{"compound": "Mo3Al", "space_group": "Pm-3n", "system": "Ta on Mo's site, rich limits set by the pure elements or spontaneous vacancies, ignoring other compounds", "method": "optB86b-vdW on r2SCAN geometries", "remark": "not checked against measurements", "solution energy (Mo-rich, Ta from bulk Ta) [eV]": -0.10, "solution energy (Al-rich, Ta from bulk Ta) [eV]": -0.40}
{"compound": "hafnium nitride (HfN)", "space_group": "Fm-3m, cubic", "system": "hafnium-site zirconium, chemical-potential range limited by precipitation of the pure elements or by vacancies forming spontaneously, without other compounds as competing phases", "method": "r²SCAN", "remark": "not checked against measurements", "solution energy (Hf-rich, Zr from bulk Zr) [eV]": -0.60, "solution energy (N-rich, Zr from bulk Zr) [eV]": -1.49}
{"compound": "ZrSi2", "space_group": "Cmcm", "system": "interstitial P, most stable site, P taken from P2 gas", "method": "PBEsol on rescaled r2SCAN geometries", "remark": "not checked against measurements", "solution energy (without zero-point energy) [eV]": 1.74, "solution energy (with zero-point energy from r2SCAN) [eV]": 1.77}
{"compound": "divanadium nitride (V2N)", "space_group": "P-31m, trigonal", "system": "vanadium-site osmium, chemical-potential range limited by precipitation of the pure elements or by vacancies forming spontaneously, without other compounds as competing phases", "method": "r²SCAN", "remark": "not checked against measurements", "solution energy (V-rich, Os from bulk Os) [eV]": 2.56, "solution energy (N-rich, Os from bulk Os) [eV]": 0.92}
{"compound": "ruthenium aluminide (RuAl)", "space_group": "Pm-3m, cubic", "system": "ruthenium-site yttrium", "method": "optB86b-vdW on r2SCAN geometries", "remark": "not checked against measurements", "solution energy (against bulk Y and bulk Ru) [eV]": 1.40}
{"compound": "an extra In atom in amorphous LaAlO3", "system": "charge 0, mean over cells' lowest sites", "method": "r2SCAN+rVV10 on r2SCAN geometries", "remark": "not checked against measurements; a learned potential made the glass; charge or spin leaves the guest in some cells", "solution energy (against bulk In) [eV]": 2.24, "solution energy (against a free In atom) [eV]": -0.41}
{"compound": "RhAl", "space_group": "Pm-3m", "system": "Cd on Al's site", "method": "optB86b-vdW on r2SCAN geometries", "remark": "not checked against measurements", "solution energy (against bulk Cd and bulk Al) [eV]": 1.95}
{"compound": "dinickel silicide (Ni2Si)", "space_group": "Pnma, orthorhombic", "system": "interstitial cobalt atom", "method": "RPBE on r2SCAN geometries", "remark": "not checked against measurements; it pushes an atom of Ni off its site", "solution energy (against bulk Co) [eV]": 2.99}